First-principles data

- post-reaction complex of the gas-phase protolysis TaH3Br2 + H2 → TaH4Br + HBr, multiplicity = 1: ωB97M-V//ωB97X-D3(BJ) (remark: not checked against measurements) relative enthalpy at 298 K (vs. separated reactants) 151.9 kJ mol⁻¹
- product complex of the gas-phase protolysis Rh(EtCp)(CO)2 + HBr → RhBr(CO)2 + EtCpH, singlet; EtCpH: 1-ethylcyclopentadiene: PBE0-D3(BJ)//ωB97X-D3(BJ) (remark: not checked against measurements) relative enthalpy at 298 K (vs. separated reactants) -45.1 kJ mol⁻¹
- product complex of the gas-phase protolysis Ru(dmpd)2 + CH3OH → Ru(CH3O)(dmpd) + Hdmpd, singlet; Hdmpd: 2,4-dimethyl-1,3-pentadiene, dmpd: 2,4-dimethylpentadienyl: PBE0-D3(BJ)//ωB97X-D3(BJ) (remark: not checked against measurements) relative enthalpy at 298 K (vs. separated reactants) 48.4 kJ mol⁻¹
- reactant complex of the gas-phase abstraction WH2Cp2 + Br → WHCp2 + HBr, calculated as a doublet: PBE0-D3(BJ)//ωB97X-D3(BJ) (remark: not checked against measurements; strong spin-orbit coupling is left out) relative enthalpy at 298 K (vs. separated reactants) -124.5 kJ mol⁻¹
- product complex of the gas-phase protolysis Sc(Me-amd)3 + HI → Sc(Me-amd)2I + HMe-amd, singlet; HMe-amd: N,N'-dimethylacetamidine, Me-amd: N,N'-dimethylacetamidinate: r2SCAN-D4//ωB97X-D3(BJ) (remark: not checked against measurements) relative enthalpy at 298 K (vs. separated reactants) -149.9 kJ mol⁻¹
- entrance-channel complex of the gas-phase Mo(NH2)3Cl2 + NH3 → Mo(NH2)4Cl + HCl protolysis, calculated as a doublet: r2SCAN-D4//ωB97X-D3(BJ) (remark: not checked against measurements) relative enthalpy at 298 K (vs. separated reactants) -50.1 kJ mol⁻¹
- intermediate structure in the gas-phase conversion of RuCl2(CO)2 and CH4 into RuH(CH3)Cl2(CO)2 by oxidative addition, singlet state, after bond formation but before bond cleavage: r2SCAN-D4//ωB97X-D3(BJ) (remark: not checked against measurements) relative enthalpy at 298 K (vs. separated reactants) -17.3 kJ mol⁻¹
- product complex of the gas-phase ligand exchange Co(acac)2 + AlH(CH3)2 → CoH(acac) + Al(acac)(CH3)2, quartet; acac: acetylacetonate: PW6B95-D3(BJ)//ωB97X-D3(BJ) (remark: not checked against measurements) relative enthalpy at 298 K (vs. separated reactants) -134.8 kJ mol⁻¹
- product complex of the gas-phase protolysis Ir(acac)(CO)2 + CH3SH → Ir(CH3S)(CO)2 + Hacac, singlet; Hacac: acetylacetone (enol), acac: acetylacetonate: PBE0-D3(BJ)//ωB97X-D3(BJ) (remark: not checked against measurements) relative enthalpy at 298 K (vs. separated reactants) -16.0 kJ mol⁻¹
- encounter complex for gas-phase conversion of TaH2(CH3O)3 and AlH3 into TaH3(CH3O)2 and AlH2(CH3O) by ligand exchange, multiplicity = 1: PW6B95-D3(BJ)//ωB97X-D3(BJ) (remark: not checked against measurements) relative enthalpy at 298 K (vs. separated reactants) -156.8 kJ mol⁻¹
- an intermediate of the gas-phase ligand exchange MoH2(EtCp)2 + AlH3 → MoH3(EtCp) + AlH2(EtCp), singlet, with both the old and the new bonds: PW6B95-D3(BJ)//ωB97X-D3(BJ) (remark: not checked against measurements) relative enthalpy at 298 K (vs. separated reactants) 5.8 kJ mol⁻¹
- reactant complex of the gas-phase ligand exchange Pt(MeCp)(CH3)3 + Al(C2H5)3 → Pt(C2H5)(MeCp)(CH3)2 + Al(C2H5)2(CH3), multiplicity = 1: r2SCAN-D4//ωB97X-D3(BJ) (remark: not checked against measurements) relative enthalpy at 298 K (vs. separated reactants) -12.2 kJ mol⁻¹
- the reactant complex of the gas-phase protolysis Ta((CH3)3CN)(N(CH3)2)3 + H2O2 → Ta((CH3)3CN)(N(CH3)2)2(OOH) + HN(CH3)2, singlet: PBE0-D3(BJ)//ωB97X-D3(BJ) (remark: not checked against measurements) relative enthalpy at 298 K (vs. separated reactants) -33.9 kJ mol⁻¹
- product complex for the gas-phase silylation reaction RuF5 + Si2Cl6 → Ru(SiCl3)F4 + SiCl3F, quartet PES: ωB97M-V//ωB97X-D3(BJ) (remark: not checked against measurements) relative enthalpy at 298 K (vs. separated reactants) -325.4 kJ mol⁻¹
- the product complex of the gas-phase ligand exchange HfI4 + Al(C2H5)3 → Hf(C2H5)I3 + Al(C2H5)2I, singlet: ωB97M-V//ωB97X-D3(BJ) (remark: not checked against measurements) relative enthalpy at 298 K (vs. separated reactants) -90.7 kJ mol⁻¹
- RhCl3···HN(CH3)2 reactant complex on the gas-phase protonolysis pathway to Rh(N(CH3)2)Cl2 + HCl, multiplicity = 1: PW6B95-D3(BJ)//ωB97X-D3(BJ) (remark: not checked against measurements; a ground state's spin is unsure) relative enthalpy at 298 K (vs. separated reactants) -174.5 kJ mol⁻¹